Computed values

Within r²SCAN, TiSe2 [Pbcn] (-1.6% biaxial strain in the (001) plane) is found to have an energy relative to the unstrained structure of 4.445 meV per atom and a ⟨σ∥⟩ (tension positive) of -2.066 GPa.